First-principles data

Compound, Space group, System, Theory, Result
trigonal ZrSe2, "P-3m1, trigonal", -, MACE-MPA-0+D3(BJ) (machine-learned potential), lowest optical phonon at the zone centre (negative if imaginary) 132.0 cm⁻¹
tetragonal SrFeO2, "P4/mmm, tetragonal", -, PW91, energy of formation -1.6 eV/atom
rhombohedral VW2N3, "R32, rhombohedral", -2.4% equibiaxial strain in (0001), PET-OMat-S (machine-learned potential), volume 9 Å³/atom
tetragonal K2Zn6O7, "P4_2/mnm, tetragonal", "-2.4% biaxial strain parallel to (001), zero out-of-plane strain", PBEsol, "energy relative to the unstrained cell 11.33 meV/atom; mean in-plane stress, positive in tension -5.793 GPa"
tetragonal Fe2Pt2Co3, "I4/mmm, tetragonal", -, MACE-MPA-0 (machine-learned potential), volume 13 Å³/atom
orthorhombic Ti2VMn2Zn3, "Amm2, orthorhombic", -, MACE-MPA-0 (machine-learned potential), bulk modulus 104 GPa
monoclinic HfTi2NiSi4, "Pm, monoclinic", -, PBE, density of states within about 0.2 eV of the Fermi level 0.544 states/eV per atom
HfCoNiSi2, I-4m2, -2.4% biaxial strain in the (001) plane, PBEsol, "density of states within about 0.2 eV of the Fermi level 0.675 states/eV per atom; energy relative to the unstrained cell 13.83 meV/atom; mean in-plane stress, positive in tension -7.381 GPa"